DFT results

## InGaPBi (Pmm2, #25)
DFT (LDA) results
average volume per atom: 27.3 Å^3/atom

## CuNiSe2 (P3m1, #156), biaxial ε_∥ = +1%, (0001) plane
PET-OMat-S (machine-learned potential) results
average volume per atom: 19.1 Å^3/atom

## ordered GaTe0.5Se0.25S0.25 (P3m1, #156), P3m1-type order, 12% pairs of dissimilar atoms
DFT (LDA) results
average volume per atom: 25.4 Å^3/atom

## TiW3C2 (P63/mmc, #194)
DFT-PBEsol results
average volume per atom: 12.6 Å^3/atom